Simulation summary

We ran HSE06 on a Hf atom occupying a Ti lattice site (Hf_Ti) (7-fold site) in tetragonal Ti5Te4 (space group I4/m, tetragonal) (1/15 substitution) (remark: doubtful: it includes the strain energy of another functional's geometry) and found that its substitution energy is 0.14 eV.

We ran PBEsol on a S atom occupying a Cl lattice site (S_Cl) in orthorhombic BaVO3Cl (space group Pnma, orthorhombic) (1/8 substitution) and found that its substitution energy is 3.31 eV.

When Ta substituting for Hf in HfNb2Mo (space group F-43m) (1 in 8) is calculated with r2SCAN, the substitution energy is -0.44 eV.

When an Au atom occupying an In lattice site (Au_In) (4-fold site) in orthorhombic MgLa2Zn4In3 (space group C222, orthorhombic) (1/9 substitution) is calculated with PBEsol, the substitution energy is -0.06 eV.

We ran PBEsol on a Sc atom occupying a Zr lattice site (Sc_Zr) in monoclinic MgZr2 (space group C2/m, monoclinic) (1/24 substitution) and found that its substitution energy is -0.23 eV.

We ran LDA on a W atom occupying a Nb lattice site (W_Nb) in tetragonal YNb2Al4 (space group I4/mmm, tetragonal) (1/8 substitution) (remark: doubtful: it includes the strain energy of another functional's geometry) and found that its substitution energy is 0.33 eV.

We ran HSE06 on an As atom occupying a S lattice site (As_S) (site 2 of 6) in monoclinic Mg3Cd4S6Se (space group Cm, monoclinic) (1/12 substitution) (remark: doubtful: it includes the strain energy of another functional's geometry) and found that its substitution energy is 3.11 eV.

We ran PET-MAD-S 1.6 (machine-learned potential) on As substituting for Ir in Nb3Ir (space group Pm-3n) (1 in 8) and found that its substitution energy is 0.11 eV.

We ran PET-OMAD-S (machine-learned potential) on a Pb atom occupying a Li lattice site (Pb_Li) in tetragonal LiCuAl2Se4 (space group I-4, tetragonal) (1/8 substitution) and found that its substitution energy is 2.73 eV.

We ran vdW-DF3-opt1 on a Ti atom occupying an In lattice site (Ti_In) in Cu3Au-type Pt3In (1/8 substitution) (remark: doubtful: it includes the strain energy of another functional's geometry) and found that its substitution energy is -2.48 eV.

We ran PBEsol on a Ti atom occupying a Ta lattice site (Ti_Ta) in rhombohedral HfTaC2 (space group R-3m, rhombohedral) (1/7 substitution) and found that its substitution energy is -0.41 eV.

When a Hf atom occupying an Ag lattice site (Hf_Ag) in chalcopyrite AgAlS2 (1/8 substitution) is calculated with mBEEF (remark: doubtful: it includes the strain energy of another functional's geometry), the substitution energy is 2.40 eV.

We ran LDA on Cl substituting for S in In5Te2Se2S (space group R3m) (1 in 4) (remark: doubtful: it includes the strain energy of another functional's geometry) and found that its substitution energy is -0.29 eV.

When a Ti atom occupying a vanadium lattice site (Ti_V) in cubic V6WSi (space group Pm-3, cubic) (1/24 substitution) is calculated with HSE06, the substitution energy is 0.31 eV.

We ran PBEsol on Mo substituting for V (13-fold site) in V2P (space group Pnma) (1 in 16) and found that its substitution energy is 0.59 eV.

When a Se atom occupying a S lattice site (Se_S) (site 1 of 8) in monoclinic TaW2MoS8 (space group Cm, monoclinic) (1/32 substitution) is calculated with r2SCAN+D3(BJ), the substitution energy is 0.48 eV.

When a Zr atom occupying a Ta lattice site (Zr_Ta) (site 2 of 2) in orthorhombic Ta3N5 (space group Cmcm, orthorhombic) (1/18 substitution) is calculated with PET-MAD-S 1.6 (machine-learned potential), the substitution energy is -0.47 eV.

When a Te atom occupying a P lattice site (Te_P) in rock-salt InP (1/27 substitution) is calculated with PBEsol, the substitution energy is -0.24 eV.

We ran r2SCAN+SOC on a Cd atom occupying a Pd lattice site (Cd_Pd) in tetragonal SrPdGe3 (space group I4mm, tetragonal) (1/5 substitution) (remark: doubtful: it includes the strain energy of another functional's geometry) and found that its substitution energy is 1.60 eV.

When a Cu atom occupying a Sn lattice site (Cu_Sn) in cubic La2Sn2O7 (space group Fd-3m, cubic) (1/8 substitution) is calculated with vdW-DF-C09 (remark: doubtful: it includes the strain energy of another functional's geometry), the substitution energy is 5.64 eV.

When a Zn atom occupying a Ga lattice site (Zn_Ga) in tetragonal Cu2InGaSe4 (space group I-42m, tetragonal) (1/4 substitution) is calculated with PET-OMat-S (machine-learned potential), the substitution energy is 0.02 eV.

We ran r2SCAN on a Li atom occupying a Zn lattice site (Li_Zn) (8-fold site) in tetragonal Pd4Zn2SnGe (space group P4/mmm, tetragonal) (1/8 substitution) and found that its substitution energy is -0.78 eV.

When an As atom occupying a Se lattice site (As_Se) (site 1 of 4) in rhombohedral Sc2GeSe4 (space group R3m, rhombohedral) (1/16 substitution) is calculated with rVV10, the substitution energy is 1.15 eV.

We ran r2SCAN on a Ga atom occupying a Zn lattice site (Ga_Zn) in a sheet of ZnIn2Se4 (1/4 substitution) and found that its substitution energy is -0.27 eV.

When a Li atom occupying a Na lattice site (Li_Na) in orthorhombic Na2ZnSn2S6 (space group Fdd2, orthorhombic) (1/8 substitution) is calculated with PET-OMat-S (machine-learned potential), the substitution energy is 0.12 eV.

We ran PBEsol on a Mg atom occupying an Al lattice site (Mg_Al) (site 3 of 3) in monoclinic In2Ga2Al3N7 (space group Cm, monoclinic) (1/6 substitution) and found that its substitution energy is 2.94 eV.

We ran HSE06 on an In atom occupying a Sn lattice site (In_Sn) in triclinic KSnH (space group P-1, triclinic) (1/12 substitution) (remark: doubtful: it includes the strain energy of another functional's geometry) and found that its substitution energy is 0.54 eV.

When an Y atom occupying a Pd lattice site (Y_Pd) in L12 FePd3 (1/24 substitution) is calculated with PBEsol, the substitution energy is -1.00 eV.

We ran PBEsol on a Sb atom occupying a Sn lattice site (Sb_Sn) in tetragonal Zn2SnSe4 (space group I-42m, tetragonal) (1/5 substitution) and found that its substitution energy is 1.31 eV.

When Sb substituting for Y in 2H-YCuO2 (space group P63/mmc) (1 in 8) is calculated with r2SCAN, the substitution energy is 7.33 eV.

When a Ga atom occupying a Pb lattice site (Ga_Pb) in rhombohedral Rb4PbBr6 (space group R-3c, rhombohedral) (1/4 substitution) is calculated with r2SCAN+rVV10, the substitution energy is 1.41 eV.

We ran TM on a Pt atom occupying a Pd lattice site (Pt_Pd) in FeSi-type PdAl (1/16 substitution) (remark: doubtful: it includes the strain energy of another functional's geometry) and found that its substitution energy is -0.34 eV.